Calculations on chd adsorbed on Mo/Si-terminated tetragonal MoSi2(110) (chd: 1,3-cyclohexadiene) with rev-vdW-DF2 (remark: this method missed its lab check) yield an adsorbate binding energy (negative = attractive) of -1.95 eV and an energy of formation from CH$_{4}$(g) and H$_{2}$(g) of 4.60 eV.
With DD-RSH-CAM, we obtain for hafnium-site platinum in zircon-type hafnium silicate (remark: a further charge may be stable; the carriers may be the host's own; a charge may not be stable) a highest stable charge state of 2 e.